tetragonal Al3Ti2 in P4/m, tetragonal, (110)-oriented surface, d_slab = 13.3 Å | r²SCAN | workfunction: 3.75 eV
monoclinic Pd6Ca2Sb in C2/m, monoclinic, (100)-oriented surface, d_slab = 9.5 Å | DFT-LDA | workfunction: 3.89 eV
B2 PdCa, (110)-oriented surface, d_slab = 7.4 Å | r2SCAN+D3(BJ)-ATM | workfunction: 3.19 eV
hexagonal AuPd2Y3Mg3 in P-62m, hexagonal, (10-10)-oriented surface, d_slab = 6.4 Å | r²SCAN | workfunction: 3.09 eV
monoclinic Hf5YN6 in C2/m, monoclinic, (010)-oriented surface, d_slab = 4.8 Å | r2SCAN+SOC | workfunction: 3.64 eV
tetragonal Pt2MnSc in I4/mmm, tetragonal, (100)-oriented surface, d_slab = 4.1 Å | HSE (remark: doubtful) | workfunction: 3.98 eV
monoclinic Al3Zn in C2/m, monoclinic, (010)-oriented surface, d_slab = 5.6 Å | HSE | workfunction: 4.33 eV
WRh2Co, (100) film, about 8 Å thick ({0001} on the underlying hexagonal axes) | HSE (remark: doubtful) | workfunction: 5.13 eV
hexagonal GaNiPtSc in P63mc, hexagonal, (10-10)-oriented surface, d_slab = 3.6 Å | HSE | workfunction: 3.73 eV
hexagonal BiSn2Cu3 in P63/mmc, hexagonal, (10-10)-oriented surface, d_slab = 7.3 Å | GGA-PBEsol | workfunction: 4.34 eV
monoclinic Zr4N5 in C2/m, monoclinic, (001)-oriented surface, d_slab = 13.6 Å | HSE | workfunction: 3.26 eV
tetragonal Ti5CN4 in I4/mmm, tetragonal, (001)-oriented surface, d_slab = 10.6 Å | r2SCAN+rVV10 | workfunction: 2.75 eV
tetragonal Al2VTi in P4/mmm, tetragonal, (110)-oriented surface, d_slab = 7.7 Å | TM | workfunction: 4.17 eV
tetragonal Ga2AuRhSr in P4/nmm, tetragonal, (110)-oriented surface, d_slab = 4.4 Å | r²SCAN | workfunction: 3.86 eV
tetragonal Ag2RhZr in I4/mmm, tetragonal, (100)-oriented surface, d_slab = 5.7 Å | GGA-PBEsol | workfunction: 4.48 eV
orthorhombic PtCoW in Imm2, orthorhombic, (110)-oriented surface, d_slab = 10.9 Å | GGA-PBEsol | workfunction: 5.22 eV
Y2TeS in P63/mmc, (11-20) surface, 4.0 Å film | r²SCAN | workfunction: 3.55 eV
Nb2CoSi2 in C2/m, (010) surface, 7.3 Å film | r²SCAN | workfunction: 4.54 eV
LaZnAsN in P63mc, (11-20) surface, 10.0 Å film | r²SCAN | workfunction: 4.17 eV
Pd2Cr2C, (10-11) surface slab, ~7 Å thick, indexed on the ordered crystal's axes, outermost Cr replaced by Fe | HSE (remark: doubtful) | workfunction: 4.63 eV
tetragonal AlNiHf4 in P4/mcc, tetragonal, (101)-oriented surface, d_slab = 4.1 Å | SOGGA | workfunction: 3.78 eV
Sc3Se2S in Immm, (001) surface, 17.1 Å film | DFT-LDA | workfunction: 3.47 eV
LaRhSb2, (100) film, about 13 Å thick (on the ordered crystal's own axes) | rev-vdW-DF2 | workfunction: 3.82 eV
tetragonal AlAg4 in I4/m, tetragonal, (110)-oriented surface, d_slab = 9.0 Å | DFT-LDA | workfunction: 4.49 eV
cubic Pd2P in Fm-3m, cubic, (110)-oriented surface, d_slab = 10.0 Å | r²SCAN | workfunction: 4.72 eV
hexagonal NiCa6As2 in P-62m, hexagonal, (10-10)-oriented surface, d_slab = 20.4 Å | GGA-PBEsol | workfunction: 2.53 eV
TaV2 in P63/mmc, (10-10) surface, 13.1 Å film | BEEF-vdW | workfunction: 4.33 eV
Ag2CuAl2 in R3m, (11-20) surface, 8.6 Å film | WC | workfunction: 3.96 eV
hexagonal RhCrAs in P-62m, hexagonal, (10-10)-oriented surface, d_slab = 22.1 Å | GGA-PBEsol (remark: not the ground state) | workfunction: 4.45 eV
orthorhombic Mo2NbTa in Cmm2, orthorhombic, (010)-oriented surface, d_slab = 4.6 Å | HSE | workfunction: 4.56 eV
tetragonal NiPd2 in I4/mmm, tetragonal, (001)-oriented surface, d_slab = 16.3 Å | HSE (remark: doubtful: the cells may be in different spin or electronic states, so their differences needn't come from the stated change) | workfunction: 4.86 eV
PdF4 in Cmce, sheet, 3 layers | MS1 | workfunction: 9.47 eV